{"compound": "ordered WSe0.5S1.5", "space_group": "Pm", "system": "sulfur monovacancy, site 1b at 0.33 0.5 0.24", "method": "r2SCAN+rVV10 with HSE06 band edges", "full width at half maximum of the emission band at room temperature for hole capture at charge -1 [eV]": 0.17}
{"compound": "Hf2N2S", "space_group": "P-3m1", "system": "nitrogen monovacancy", "method": "r2SCAN with HSE06 band edges", "remark": "further charges may be stable", "free-to-bound emission linewidth at room temperature (electron capture in charge state +2) [eV]": 0.42}